Simulation summary

Calculations on InCd2AgO4 (space group I-42m, tetragonal) with r²SCAN yield an E_form of -1.08 eV per atom.

With WC, we obtain for Ga2ZnMgSr (space group I-4m2, tetragonal) an E_form of -0.35 eV per atom.

Calculations on Ni2Fe2PdCr (space group Imm2, orthorhombic) with HSE06 (remark: not the ground state) yield an E_form of -0.07 eV per atom.

With PBEsol, we obtain for CaCdBr2 (space group R-3m) an E_form of -1.41 eV per atom.

Calculations on Fe2TlNaO4 (space group C2, monoclinic) with r²SCAN (remark: doubtful: it relaxed to a cell whose proportions differ from the given one's by over 8%) yield an E_form of -1.36 eV per atom.

Calculations on HgAsP (space group P3m1, trigonal) with PET-OMAD-S (machine-learned potential) yield an E_form of 0.07 eV per atom.

With SOGGA11, we obtain for In2GaPSb2 (space group P-4m2) an E_form of -0.02 eV per atom.

With MS-PBEl, we obtain for ZnHg2BeS4 (space group P3m1, trigonal) (remark: doubtful: it includes the strain energy of another functional's geometry) an E_form of -0.39 eV per atom.